When Me-amd* + N2H4* → HMe-amd* + NH2NH* on the Cu(111) surface (HMe-amd: N,N'-dimethylacetamidine, Me-amd: N,N'-dimethylacetamidinate) is calculated with harmonic transition-state theory on r2SCAN+rVV10//rev-vdW-DF2 (remark: the same calculation in rev-vdW-DF2 missed its lab check on barriers), the log10 of the forward rate constant in s⁻¹ (200 °C, per site at unit coverages) is 7.5, the log10 of the forward rate constant in s⁻¹ (300 °C, per site at unit coverages) is 8.1, the log10 of the forward rate constant in s⁻¹ (400 °C, per site at unit coverages) is 8.5 and the log10 of the backward rate constant in s⁻¹ (300 °C, per site at unit coverages) is 9.3.

We ran r2SCAN on HSE06 geometries on Pt at a substitutional site (PtSi) in Si (charge +1, spin 1/2, about C3v symmetry, nucleus: Si with 3 Si at 2.35 to 2.38 Å and 1 Pt at 2.36 Å, 3.93 Å from the atom with the most spin, mean of 3 alike) and found that its net spin on the atom (in its Voronoi cell) is 0.045 electrons.

We ran r2SCAN+rVV10 on a W adatom on Rh(111) (remark: this method missed its lab check on metal adatoms; the slab's magnetism may be an artefact) and found that its adsorption energy from the free atom (negative if bound) is -6.371 eV.

We ran DFT-LDA on Mg-doped polar orthorhombic HfO2 (Pca2₁) with Mg on 9.38% of cation sites and charge-compensating vacancies on 4.69% of O sites (0 GPa, Hf29Mg3O61 quasirandom supercell, single configuration) (remark: not checked against measurements; uncertain, as one strain is very soft) and found that its Hill bulk modulus is 205 GPa and its Hill shear modulus is 71 GPa.

When thermal ALD of TiSi2 on Si-terminated C54 TiSi2(111) using Ti(CH3CH(CH3)O)4 followed by SiH2I2 (doses: 10 Pa for 2 s then 100 Pa for 10 s, with 5 s purges) is calculated with a mean-field microkinetic model on r2SCAN+rVV10//rev-vdW-DF2 (worse than guessing on published processes) (remark: this model missed its lab check; the model has no sink for the precursor's carbon, so any that stays limits growth; saturation is unsure, as dense layers rebuild the surface; no growth of TiSi2, with solid SiC favoured; that may be false, as this functional puts deposition too far uphill; not yet steady), the net Si growth per cycle (100 °C) is 0.0056 atoms/nm² and the net Ti growth per cycle (100 °C) is 0.00 atoms/nm².

We ran r2SCAN meta-GGA on interstitial Br (Br_i) in cubic W (space group Im-3m, No. 229) (preferred site, Br with 5 neighboring W, host W displaced from regular lattice positions, Br referenced to gas-phase Br2) (remark: not checked against measurements; the small cell strains the interstitial, raising its energy) and found that its solution energy (without zero-point energy) is 11.46 eV and its solution energy (with zero-point energy) is 11.51 eV.

We ran transition-state theory on HSE06-D3(BJ)//r2SCAN+rVV10 on the reaction Ru(tmm)(CO)3 → Ru(tmm)(CO)2* + CO (Ru(tmm)(CO)3 = tricarbonyl(trimethylenemethane)ruthenium) at a full inhibitor layer of trimethoxy(propyl)silane (bound by Si(nPr)(OMe)3 + H* → SiC5H13O2* + CH4O; 2.0 per nm²), less one molecule per cell, on amorphous TiO2 surface with an OH density of 4.1 nm⁻² (in-plane cell area 1.46 nm², pressure of the gas 10 Pa) (remark: not checked against measurements; an unconfirmed saddle; one patch of a glass that a learned potential made; with estimated vibrations) and found that its log10 of the rate constant of the reaction from the adsorbed state in s⁻¹ (250 °C) is -7.1.

When a short-circuited TiN(111)/ZrO2(001)/TiN(111) capacitor with a polar Pca2_1 film and Ti-terminated electrodes (monodomain film of 6 cation layers, rocksalt TiN electrodes strained to the film lattice, sharp interfaces, P relative to cubic fluorite) is calculated with TASK on r2SCAN+rVV10 geometries (remark: not checked against measurements; the film is so thin that its interfaces distort its middle), the out-of-plane electric field in the film (negative if it opposes the polarization) is -3.2 MV/cm.

We ran r2SCAN+rVV10 on cation–anion codoped Pca2₁ HfO2 (Al on 12.5% of cation sites, F on 6.25% of anion sites) (no applied stress, one quasirandom Hf28Al4O60F4 supercell, single-domain homogeneous reversal, Pbcm-mediated, O crossing from one side of the cation planes to the other) (remark: a more distorted form of the stress-free polar phase is lower) and found that its mean travel of the anions relative to the cations is 0.885 Å and its effective charge of an anion over its travel is -1.90 e.

When H2 adsorbed on a full inhibitor layer of isopropanol (bound by iPrOH + OH* → C3H7O* + H2O; 3.6 per nm²) on amorphous Al2O3 surface with an OH density of 7.2 nm⁻² (surface cell area 1.11 nm²) is calculated with optB88-vdW//r2SCAN+rVV10 (remark: r2SCAN+rVV10 missed its lab check on layers' densities and losses; one patch of a glass that a learned potential made; the slab has a lower form), the molecular adsorption energy (negative if bound) is -0.13 eV.

When S on C's site in 4H-SiC (space group P63mc) (4H polytype, hexagonal (h) C site, neutral, 1e20 defects/cm³) is calculated with HSE06 (partly with r2SCAN force constants) + T-matrix and Boltzmann transport (remark: the same calculation in r2SCAN missed its lab check; from a small supercell, whose images affect the defect strongly), the lattice thermal conductivity at 300 K (perpendicular to c) is 269 W/(m K) and the lattice thermal conductivity at 300 K (along c) is 241 W/(m K).

When the Langmuir–Hinshelwood step MoO2F2* + BH2* → MoO2F* + BH2F* on Mo(110) is calculated with optB88-vdW//rev-vdW-DF2 (remark: this method puts whole depositions too far uphill), the reaction energy (each species adsorbed separately) is 0.03 eV.

We ran scalar-relativistic Hartree-Fock on an isolated pair of neutral La and Bi atoms (lowest electronic state found, relative to the separate atoms) (remark: not checked against measurements) and found that its interaction energy (0.4 Å apart) is 9743.0 eV, its interaction energy (0.45 Å apart) is 6877.6 eV, its interaction energy (0.5 Å apart) is 5008.5 eV, its interaction energy (0.6 Å apart) is 2766.3 eV, its interaction energy (0.7 Å apart) is 1617.4 eV and its interaction energy (0.8 Å apart) is 998.4 eV.

We ran r2SCAN ΔSCF on r2SCAN+rVV10 geometries on a surface Ga atom (bonded to 3 O, and to N of the adsorbate; 1.8 Å below the adsorbate-free surface's top heavy atom) beside reacted Ta(NMe2)5 (split into C8H24N4Ta (on Ga and O) and C2H6N (on Ga)) on bare a-InGaZnO4 (adsorption density 0.86 nm⁻²) (remark: its lab check passed, but had no case like this; one small patch, and a learned potential made the glass; its calibration, in a metal, may not carry over; other products may be lower) and found that its core-level Ga 2p3/2 binding energy (from the vacuum level of the adsorbate-free surface, calibrated to one measured line) is 1122.72 eV.

When the band of the C-H stretch of CH2 bonded to C and N (the lower in wavenumber of 2 such; 5 modes per cell) at the reacting site after the step N-H* + Hf(NEtMe)4 → N-Hf(NEtMe)3* + HNEtMe on α-cristobalite SiO2(101) surface with 4.9 NH2/nm² (1.6 nm² surface cell) is calculated with DFT (PBEsol) (remark: such values missed their lab check in r2SCAN+rVV10; one of several forms of this termination; the product may have lower forms), the harmonic wavenumber (intensity-weighted mean) is 2844 cm-1.

We ran r2SCAN meta-GGA on an O atom (bonded to 1 In, 1 Ga and 1 Zn; 2.75 Å from the defect) at interstitial H (charge +1; as a hydroxyl; nearest metals Zn at 2.5 Å, Zn at 2.6 Å, In at 2.6 Å, In at 2.6 Å and In at 2.8 Å) in amorphous 5:1:6 indium-gallium-zinc oxide (remark: not checked against measurements; a learned potential made the glass; without the cell's charged background, about 0.2 eV higher per unit of positive charge; with the core hole its sign may differ) and found that its initial-state O 1s binding-energy shift (relative to its element's mean in the defect-free film) is 0.48 eV and its initial-state O 1s binding-energy shift (relative to the same atom without the defect) is 0.04 eV.

When a substitutional Cu impurity at the Ga site (CuGa) in β-Ga2O3 (space group C2/m, No. 12) (charge +1, spin 3/2, on the Ga site with 6 O at a mean 2.00 Å, about Cs symmetry, nucleus: O with 2 Ga at 1.93 Å and 1 Cu at 2.03 Å, 2.03 Å from the atom with the most spin) is calculated with r2SCAN on HSE06 geometries (remark: in a test radical the isotropic part was over 25% off the all-electron value), the isotropic ¹⁷O hyperfine coupling a is -47.1 MHz and the axial ¹⁷O hyperfine coupling b (A∥ = a + 2b) is -25.1 MHz.

We ran binary-encounter-Bethe (BEB) theory on Hartree-Fock orbitals with an ωB97M-V threshold on gaseous Al(iBu) (name: isobutylaluminium) (remark: not checked against measurements) and found that its total electron-impact ionization cross section at 50 eV is 14.3 Å², its total electron-impact ionization cross section at 70 eV is 14.7 Å², its total electron-impact ionization cross section at 100 eV is 13.9 Å², its total electron-impact ionization cross section at 200 eV is 10.6 Å², its total electron-impact ionization cross section at 500 eV is 6.02 Å² and its total electron-impact ionization cross section at 1000 eV is 3.60 Å².

We ran r2SCAN meta-GGA on a Zn atom (bonded to 6 O; to 5 O without the defect; 2.51 Å from the defect) at interstitial H (charge -1; as a hydroxyl; nearest metals Zn at 2.5 Å, Zn at 2.5 Å, Zn at 2.6 Å, Ga at 2.7 Å and In at 2.8 Å) in amorphous 1:1:2 indium-gallium-zinc oxide (remark: not checked against measurements; a learned potential made the glass; metals trap two of the electrons, and in HSE06 such forms are almost never as stable as charge +1; includes a lasting rearrangement of the glass; without the cell's charged background, about 0.2 eV higher per unit of positive charge; with the core hole its sign may differ) and found that its initial-state Zn 1s binding-energy shift (relative to its element's mean in the defect-free film) is -0.26 eV and its initial-state Zn 1s binding-energy shift (relative to the same atom without the defect) is -0.24 eV.

When potassium interstitial in amorphous TiO2 (charge state +1, EF at midgap, averaged over the lowest-energy site of each cell) is calculated with PBEsol on r2SCAN geometries (remark: not checked against measurements; a learned potential made the glass), the solution energy (against bulk K) is -3.13 eV and the solution energy (against a free K atom) is -4.06 eV.

We ran r2SCAN meta-GGA on a Zn atom (bonded to 4 O at 1.94 to 2.08 Å) in amorphous 1:4:1 indium-gallium-zinc oxide (quenched sample no. 2, free of defects) (remark: such values missed their lab check; a learned potential made the glass) and found that its quadrupole coupling C_Q of ⁶⁷Zn is 17.9 MHz and its field-gradient asymmetry η is 0.85.

We ran ωB97M-V//ωB97X-D3(BJ) on the gas-phase dissociation PdBr⁻ → Pd + Br⁻ (remark: not checked against measurements) and found that its dissociation energy at 0 K is 1.10 eV.

We ran PBE0-D3(BJ) on r2SCAN+rVV10 geometries on the reaction Si-O + HF → Si-F + H-O of one molecule with one Si-O bond in porous organosilicate glass (SiCOH) with two methyl groups to three Si (modelled as Si27C18O45H54) (at one 1.63 Å bond picked for a low product, with the attacked Si bonded to 3 O and 1 C, and the leaving O to 2 Si at an angle of 138° to the bond) (remark: the same calculation in r2SCAN+rVV10 missed its lab check on reaction energies; the glass is a bond-switching model) and found that its reaction energy (from the free gas and the empty glass, negative if favourable) is -0.64 eV.

When an N atom (in C2H6N; bonded to 2 C, and to Ti of the surface) of the adsorbed product of the step SiMe2(NMe2)2 → SiMe2(NMe2)* + NMe2* on bare TiN(100) surface (adsorption density 0.86 nm⁻²) is calculated with r2SCAN ΔSCF on r2SCAN+rVV10 geometries (remark: its lab check passed, but had no case like this; the product may have lower forms), the core-level N 1s binding energy (from the Fermi level, calibrated to one measured line) is 397.85 eV, the core-level N 1s binding-energy shift (relative to the substrate's own line) is 0.63 eV, the initial-state part of the N 1s shift (relative to the substrate's own line) is -0.35 eV and the final-state (screening) part of the N 1s shift (relative to the substrate's own line) is 0.98 eV.